Computed values

## rhombohedral NiFe (space group R-3m)
RPBE results
density of states within about 0.4 eV of the Fermi level: 0.964 states/eV per atom
spin polarisation near the Fermi level: -51.95 %
largest spin moment on one atom: 2.556 μB
experiment: Fe0.5Ni0.5 (alloy, Fm-3m): ordered moment = 2.54 μB (single crystal, for Fe, 300 K, disordered, neutron scattering)

## hexagonal Hf2Co12P7 (space group P-6), ferromagnetic (0001) planes stacked antiferromagnetically
DFT-LDA results
density of states within about 0.4 eV of the Fermi level: 0.786 states/eV per atom
spin polarisation near the Fermi level: -12.27 %
largest spin moment on one atom: 0.528 μB

## orthorhombic Ti2CN (space group Cmmm), sheared by +2.4% between the [001] and [100] axes
DFT (PBEsol) results
density of states within about 0.4 eV of the Fermi level: 0.312 states/eV per atom
energy relative to the unstrained cell: 3.335 meV/atom
shear stress: 4.690 GPa

## trigonal ordered CrW0.5Mo0.5N2 (space group P3m1)
WC results
remark: doubtful
density of states within about 0.4 eV of the Fermi level: 0.584 states/eV per atom

## orthorhombic TiMo3S4Se4 (space group Pmm2)
DFT-LDA results
remark: doubtful: the average over energy may be far from the value at the Fermi level itself, and can even change the other way
density of states within about 0.4 eV of the Fermi level: 0.350 states/eV per atom

## trigonal La2YTi3O9 (space group P-3m1)
DFT-LDA results
density of states within about 0.4 eV of the Fermi level: 0.402 states/eV per atom

## tetragonal Cd3SnTe4 (space group I4/mmm)
DFT (r2SCAN) results
density of states within about 0.4 eV of the Fermi level: 0.197 states/eV per atom

## orthorhombic ZrNb3O8 (space group Pmm2)
DFT (PBEsol) results
density of states within about 0.4 eV of the Fermi level: 0.266 states/eV per atom